Computed values

In3AlP3As (Aem2), +1% uniaxial strain along [010], other dimensions held by PBEsol → me* 0.07 m_e
HfSnTe4 (I-4), -1.2% biaxial strain in the (001) plane by optB88-vdW (remark: doubtful: the gap is so narrow that the bands may be inverted) → me* 0.60 m_e
maricite NaMnPO4 (Pnma), -1.5% biaxial strain in the (100) plane, other dimensions held by PBEsol (remark: not the ground state) → me* 1.27 m_e
Mg3Hg3S5Se (P3m1) by GLLB-SC → me* 0.14 m_e
GeBi2Sb2Te7 (P3m1), -2.4% biaxial strain in the (0001) plane, other dimensions held by optB88-vdW → me* 0.13 m_e
KCuH2O2 (C2), at 5 GPa by PW91 → me* 0.75 m_e
ordered Sn0.5Si0.5O2 (P63mc), on the lattice of SiGeO4 by PBE → me* 0.58 m_e
Sr3SbCl3 (Pm-3m) by PBEsol → me* 0.41 m_e
Ga2AlN3 (Immm) by PBEsol → me* 0.29 m_e
ordered Sn0.25Si0.75O2 (C2) by RPBE → me* 0.96 m_e
Hf2ZrTiO8 (C222), +1.5% biaxial strain in the (001) plane by PBEsol → me* 0.90 m_e
HfTiO4 (I-4m2), +1% biaxial strain in the (110) plane by RPBE (remark: doubtful) → me* 0.85 m_e
rutile-type silica, at 8 GPa by PBE+D3(BJ) → me* 0.45 m_e; vs lab value: SiO2 (amorphous): electron mass = 0.5 m_e (film, tunnelling effective mass, thermally grown thin oxide, Fowler-Nordheim tunnelling)
CdPb3O4 (P4mm) by PBE+D3 → me* 0.48 m_e
Li4PH (I41/a) by PBEsol → me* 0.33 m_e
ZnHfO3 (R3c) by PBEsol → me* 0.40 m_e
TlAg3Se2 (C2/m), -2.4% biaxial strain in the (001) plane, other dimensions held by PBE → me* 0.24 m_e
ordered Ga0.5Al1.5BN3 (P3m1) by PBE → me* 0.41 m_e
Al6PAs2Sb3 (P3m1), +2.25% biaxial strain in the (0001) plane by LDA → me* 0.21 m_e
Pb2TiSnO6 (Pmm2), +1% uniaxial strain along [100], other dimensions held by PBE → me* 0.62 m_e
ScBN2 (Pmn21) by PBEsol → me* 0.71 m_e
LaAl2BO6 (R32) by PBE → me* 0.45 m_e
Y7AlN8 (Cm) by LDA → me* 0.50 m_e
Ga2AlP2As (P3m1) by PBEsol → me* 0.36 m_e